Calculations on TiO2(101) (P42/mnm) covered by YFeO3(110) with r2SCAN+rVV10 with HSE06 band edges yield a valence offset (film less substrate) of -0.741 eV and a conduction offset (film less substrate) of -0.485 eV.

With HSE06+SOC, we obtain for the interface of Ge0.03125Si0.96875 with Ge, (001) orientation, at the in-plane lattice constant of Ge an electron barrier from the first layer into the second of 0.748 eV, a hole barrier from the first layer into the second of -0.492 eV, a calculated first layer's gap of 0.460 eV and a calculated second layer's gap of 0.716 eV.

With HSE06+SOC, we obtain for the interface of Al0.125In0.875As with Ga0.1875In0.8125P, (001) orientation, at the in-plane lattice constant of InP an electron barrier from the first layer into the second of 0.353 eV, a hole barrier from the first layer into the second of 0.415 eV, a calculated first layer's gap of 0.600 eV and a calculated second layer's gap of 1.37 eV.

Calculations on Fm-3m Al(111) on Pnma BaCu2S2(001), fit 2 with r2SCAN+rVV10 (remark: this method failed a lab check: work of separation) yield a work of separation of 1.63 J/m².

Calculations on HgI2(001) covered by Sc2S3(001) with r2SCAN+rVV10 with HSE06 band edges yield a valence offset (film less substrate) of 0.576 eV and a conduction offset (film less substrate) of 0.738 eV.

Calculations on Al2YSi2 (space group P-3m1) with r2SCAN yield a net moment of 0.0 μB per atom.

With r2SCAN+rVV10, we obtain for P63/mmc Mg(10-11) on R-3 BaSnF6(01-12) (remark: this method failed a lab check: work of separation) a work of separation of 2.05 J/m².

With HSE06+SOC, we obtain for the interface of AlP0.25As0.75 with In0.3125Al0.6875As0.625P0.375, (001) orientation, at the in-plane lattice constant of GaAs an electron barrier from the first layer into the second of 0.171 eV, a hole barrier from the first layer into the second of -0.187 eV, a calculated first layer's gap of 1.94 eV and a calculated second layer's gap of 1.92 eV.